First-principles data

1. ZnGaInO4 (P2/m, No. 10), Vac_{Zn}-W_{In} pair, ordered-cation model, ground-state structure for each q: DD-r2SCAN (remark: not checked against measurements) lowest principal value of the defect elastic dipole, q = +1, Fermi energy at the valence-band maximum (expansion positive) -9.6 eV, middle eigenvalue of the elastic dipole tensor, charge state +1, EF at the valence band maximum (positive for lattice expansion) -2.6 eV, maximum eigenvalue of the elastic dipole tensor Pij for q = +1 and EF = E_VBM (positive = expansive) -1.1 eV
2. wurtzite-structure AlN alloyed with Sc at 50% cation-site occupancy, Sc atoms filling entire columns along c, Al24Sc24N48 periodic cell, no epitaxial constraint, relaxed lattice, free of domain walls: LDA (remark: uncertain, as one strain is very soft; functionals disagree widely) piezo coefficient d33 188.2 pm/V
3. Ta2N (P-31m), Mn on N's site, the lowest of the inequivalent sites: RPBE on r2SCAN geometries (remark: not checked against measurements) defect formation energy of dissolved Mn, chemical potentials set by bulk Mn and N2 6.01 eV
4. HF-assisted Si(OH)3-NHSiH3 + H2O reaction (aqueous Si–N cleavage, silicon nitride cluster model), 1 M etchant, 3 more waters treated explicitly, associative channel: PBE0-D3(BJ)/SMD//B3LYP-D4 (remark: this method missed its lab check; ωB97M-V's Si-N barriers are far below those from measured etch rates) activation free energy at 25 °C (largest rise from the reactants or any earlier minimum, on or off the pathway) 55.1 kJ/mol, log10 of the Eyring rate constant per bond (s⁻¹) at 25 °C and 1 M etchant 3.1
5. dissociation of [BiF2(H2O)5]⁺ into [BiF2(OH)(H2O)2], 2 H2O and H⁺ in aqueous solution: PBE0-D3(BJ)/SMD//B3LYP-D4 with 12 explicit outer waters (remark: the same calculation in ωB97M-V/SMD missed its lab check; the method's mean absolute error on like measurements is 2.2 log units) pKa value at 25 °C 1.3
6. Si–O bond cleavage in the low-k organosilicate cluster model Si(CH3)3–OSiH3 by OH⁻ with N(CH3)4⁺ in aqueous solution, extra explicit H2O: 3, etchant: 1 mol/L, preassociated, mechanism: associative: PBE0-D3(BJ)/SMD//B3LYP-D4 (remark: this method missed its lab check) free energy of activation ΔG_act (25 °C, max. rise from reactants or any prior minimum) 74.0 kJ/mol, base-10 logarithm of the per-bond Eyring rate in s⁻¹ at 25 °C and a pre-associated etchant concentration of 1 mol L⁻¹ -0.2
7. interstitial sulfur impurity just beneath the (110) face of molybdenum, areal sulfur concentration 1.8 nm⁻², lowest-energy configuration with the atom 2.15–4.3 Å below the surface: rev-vdW-DF2 (remark: this method missed its lab check on pure metals; metastable, as a structure with a displaced host atom lies over 1 eV lower) absorption energy (S referenced to gas-phase H2S − H2, negative = exothermic) 4.09 eV, E − E(S on surface) 7.19 eV
8. Pt2Mo-type Ni2V, J ⟂ [010] within the (101) surface plane, single crystal, Fuchs-Sondheimer-type diffuse surfaces with p = 0: r2SCAN + a Boltzmann size-effect model (remark: not checked against measurements; its bulk resistivity comes from a calculation that missed its lab check) ρ(295 K) of a square wire, w = h = 5 nm 94.6 micro-ohm cm, ρ(295 K) of a square wire, w = h = 10 nm 66.5 micro-ohm cm, ρ(295 K) of a square wire, w = h = 20 nm 52.5 micro-ohm cm
9. amorphous In-Ga-Zn oxide (In:Ga:Zn = 2:1:3), Zn atom (bonded to 5 O; 3.04 Å from the defect) at interstitial H (charge +1; as a hydroxyl; nearest metals Zn at 2.5 Å, In at 2.7 Å, In at 2.7 Å, In at 2.7 Å and Zn at 2.9 Å): r²SCAN (remark: such values missed their lab check; a learned potential made the glass; includes a lasting rearrangement of the glass) ⁶⁷Zn quadrupolar coupling constant C_Q 19.1 MHz, asymmetry ηQ of the quadrupole coupling tensor 0.25
10. Si(100)-(2×1):F with one F per dimer Si atom, one impact of a neutral 5 eV H atom, incident along the normal, on a line that passes 1.31 Å from Si 2.5 Å below the top and 0.63 Å from Si 3.9 Å below the top, slab at 0 K: r2SCAN molecular dynamics (remark: not checked against measurements; one trajectory, not a mean) E_kin(reflected H) 4.03 eV, percentage of initial kinetic energy retained by the reflected hydrogen 80.6 %, polar emission angle of reflected hydrogen, measured from the target normal 7 °, angular deflection of the scattered hydrogen from its initial direction 173 °
11. Tc + Hf system (two neutral atoms in free space), lowest electronic state found, relative to the separated-atom limit: scalar-relativistic PBE0 (remark: not checked against measurements) potential energy of interaction with the atoms 0.35 Å apart 10334.8 eV, potential energy of interaction with the atoms 0.4 Å apart 7068.6 eV, potential energy of interaction with the atoms 0.45 Å apart 4942.6 eV, potential energy of interaction with the atoms 0.5 Å apart 3468.0 eV, potential energy of interaction with the atoms 0.6 Å apart 1818.7 eV, potential energy of interaction with the atoms 0.7 Å apart 1028.4 eV
12. surface reaction Ru(CH3)Cl(CO)3* + H* → RuCl(CO)3* + CH4* on the Al-terminated RuAl(100) surface: r2SCAN+rVV10//rev-vdW-DF2 (remark: the same calculation in rev-vdW-DF2 missed its lab check) activation energy Ea (reference: reactants adsorbed separately) 1.01 eV
13. SiBr2CH3* → SiBrCH3* + Br* on W(110): r2SCAN+rVV10//rev-vdW-DF2 (remark: the same calculation in rev-vdW-DF2 missed its lab check; further bonds break past the saddle; the top lies below the separated reactants or products) reaction barrier measured from the adsorbed reactant 1.98 eV
14. CO adsorbed on the Al/Co termination of CoAl(110): rev-vdW-DF2 d_min(C–Co), adsorbate C to surface Co 1.73 Å, intra-adsorbate C–O bond length 1.16 Å
15. reaction HI* → H* + I* on Al/Ni-terminated NiAl(110) precovered with 10.7 O per nm², surface cell area 0.94 nm²: rev-vdW-DF2 (remark: not checked against measurements; the surface itself rearranges; an adsorbed state may be short-lived) reaction energy relative to isolated adsorbed species, without coadsorbate interactions -1.34 eV
16. interstitial N2 molecule in a-GaZnO with Ga:Zn = 1:2, next to a void, where at charge 0 it settles as molecular N2, one N forming a 2.50 Å bond to Zn and the other lacking metal bonds, Fermi level at the bottom of the conduction band, N2 gas as the reference state: HSE06 (remark: a learned potential made the glass; not checked against measurements; without dispersion; one site in one model) E_form, charge state 0 0.44 eV
17. wurtzite GaN alloyed with Y at 16.7% of the cation sites, (0001) film, in-plane biaxial strain -1%, a single quasi-random Ga40Y8N48 configuration: r²SCAN (remark: not checked against measurements) √(C33^D/ρ) 7.22 km/s
18. beta-Ga2O3 (C2/m), vacancy of O next to a vacancy of O, on the O site with 3 Ga neighbours at a mean 1.91 Å and the O site with 3 Ga neighbours at a mean 1.87 Å, net spin 1 μB at charge +3 and 0 μB at charge +2, in a metastable form at charge +3: DD-r2SCAN (remark: one charge is never the lowest (negative U); the pair isn't bound at some charges; such values missed their lab check) Franck–Condon relaxation energy in charge state +3 after a vertical transition from charge state +2 1.36 eV, S (q = +3, from the q = +2 geometry) 59, 1D effective phonon energy ħΩ, charge +3, +3/+2 CCD 19 meV, Franck–Condon relaxation energy in charge state +2 after a vertical transition from charge state +3 1.70 eV, S (q = +2, from the q = +3 geometry) 58, 1D effective phonon energy ħΩ, charge +2, +3/+2 CCD 26 meV
19. corundum (Al2O3), Cl_{O}: r²SCAN (remark: this charge state isn't settled) nearest-neighbour Cl–Al distance, charge state 0 2.13 Å, Δr(Cl) from the lattice site, q = 0 0.16 Å
20. gas-phase reaction CH2C(NH2)NH2 → CH2C(NH)NH2 + H: a collision-limit estimate on PBE0-D3(BJ) with Lindemann falloff (remark: not checked against measurements) upper-limit log10 k (k in s⁻¹) at 300 °C with 100 Pa of N2 as bath gas -14.5
21. reaction [ZnF(H2O)5]⁺ ⇌ [ZnF(OH)(H2O)3] + H2O + H⁺ in aqueous solution: r2SCAN-D4/SMD//B3LYP-D4 with 12 explicit outer waters (remark: the same calculation in ωB97M-V/SMD missed its lab check; the method's mean absolute error on like measurements is 2.6 log units) pKa value at 25 °C 7.3
22. first transition state in the aqueous cleavage of the Si-F bond of Si(OH)3-F by water (helped by NH3), 3 further explicit waters, etchant at 1 mol/L, associative path; at this point: Si-O forms: ωB97M-V/SMD//B3LYP-D4 Wiberg bond index of the Si–F bond to the leaving group 0.54, IAO atomic charge at the Si centre 1.94 e, IAO-derived partial atomic charge on the F being displaced -0.63 e, Wiberg bond index (WBI) for the incipient Si–O bond 0.25
23. a-SiO2 (4.1 OH/nm²), reaction iPrOH → OiPr* + H* (by O-H scission, opening one of the surface's Si-O bonds; iPrOH = isopropanol), 1.45 nm² supercell: rev-vdW-DF2//r2SCAN+rVV10 (remark: not checked against measurements; one patch of a glass that a learned potential made; the slab has a lower form) reaction energy from the separated reactants to the adsorbed products -0.75 eV
24. the reaction IrCl(CO)3* + Si* → Ir(CO)3* + SiCl* on Si-terminated IrSi(011) (axes b < a < c): harmonic transition-state theory on optB88-vdW//rev-vdW-DF2 (remark: the same calculation in rev-vdW-DF2 missed its lab check on barriers) log10 of the forward rate coefficient in s⁻¹ per surface site at 200 °C, for unit coverages of the reactants 6.0, log10 of the forward rate coefficient in s⁻¹ per surface site at 300 °C, for unit coverages of the reactants 7.2, log10 of the forward rate coefficient in s⁻¹ per surface site at 400 °C, for unit coverages of the reactants 8.0, log₁₀(k_−1/s⁻¹), reverse step, per site with θ = 1 for each reacting adsorbate, T = 300 °C 3.8
25. amorphous Si2N2O surface (NH2: 1.7 nm⁻², OH: 3.4 nm⁻², NH: 3.4 nm⁻²) with adsorbed WF6, molecularly adsorbed at 0.85 per nm²: rev-vdW-DF2//r2SCAN+rVV10 (remark: not checked against measurements; one small patch, and a learned potential made the glass; the surface is metastable, as it has a lower form; a bond of the surface opens) adsorption energy (negative if bound) -1.04 eV
26. single Sb atom on suspended single-layer 1H-MoSe2 with one V_Se in the top face: RPBE on r2SCAN+rVV10 geometries (remark: the same calculation in r2SCAN+rVV10 missed its lab check) adsorption energy at the most stable site, relative to the isolated atom (positive = bound) 2.57 eV, saddle-point energy for permeation relative to the free atom 3.85 eV, energy relative to an adatom on the pristine sheet at its deepest site -2.65 eV, relative energy of the pass-through transition state (zero: adatom on pristine sheet) 3.78 eV
27. the gas-phase reaction AlMe2(OiPr) + NH3 → AlMe2(NH2) + iPrOH: transition-state theory on CCSD(T)//PBE0-D3(BJ) (remark: not checked against measurements; the saddle lies below the separated products; the reactants first form a complex; the barrier from the reactants' complex may be much higher) log10 of the pseudo-first-order rate coefficient (s⁻¹) at 200 °C under 100 Pa of the co-reactant 3.0, log10 of the pseudo-first-order rate coefficient (s⁻¹) at 300 °C under 100 Pa of the co-reactant 3.8, log10 of the pseudo-first-order rate coefficient (s⁻¹) at 400 °C under 100 Pa of the co-reactant 3.6
28. bare β-Si3N4(0001), surface N atom (bonded to H and 2 Si; 0.3 Å below the adsorbate-free surface's top heavy atom) beside reacted HBr (split into Br (on Si) and H (on N)), coverage 0.67 per nm²: r2SCAN on r2SCAN+rVV10 geometries (remark: the surface is metastable, as it has a lower form; other products may be lower) atoms-in-molecules (AIM) charge on N in the ground state -1.97 e, final-state partial charge on N from Bader analysis, including the charge of the core hole -1.58 e
29. the gas-phase dissociative ionization e⁻ + GaBr2I → GaBr2 + I⁺ + 2 e⁻: CCSD(T)//ωB97X-D3(BJ) (remark: not checked against measurements) thermochemical onset at 0 K 13.10 eV
30. formation of CH3COOH and Si(OH)(SiH3)(OSiH3)2 from CH3C(O)OOH and Si(OH)(SiH3)2(OSiH3) in aqueous solution, undissociated solutes at 1 mol L⁻¹ in pure water, no explicit solvent molecules: PBE0-D3(BJ)/SMD//B3LYP-D4 (remark: checked against only a few measurements) change in Gibbs energy on reaction at 25 °C -520.6 kJ/mol
31. hydroxylated monoclinic ZrO2(-111), with 4.5 bridging OH per nm², reaction C3H9OSi* + H2 → C3H10OSi + H* at a full inhibitor layer of (dimethylamino)trimethylsilane (bound by SiMe3(NMe2) + H* → SiC3H9* + C2H7N; 3.0 per nm²), 1.33 nm² cell, gas at 10 Pa: transition-state theory on optB88-vdW//r2SCAN+rVV10 (remark: r2SCAN+rVV10 missed its lab check on layers' densities and losses; a higher saddle may lie on the way; a lower path may exist) log10(net TOF / s⁻¹) at 150 °C, without competing reactions -18.4, log10(net TOF / s⁻¹) at 250 °C, without competing reactions -13.3, log10(net TOF / s⁻¹) at 350 °C, without competing reactions -9.8, log10(net TOF / s⁻¹) at 450 °C, without competing reactions -7.4
32. polar orthorhombic (Pca21) HfO2 with Eu on 6.25% of the cation sites and compensating vacancies on 1.56% of the O sites, stress-free, one quasi-random Hf30Eu2O63 cell: r2SCAN+rVV10 (remark: not checked against measurements) direction-averaged optical permittivity 4.69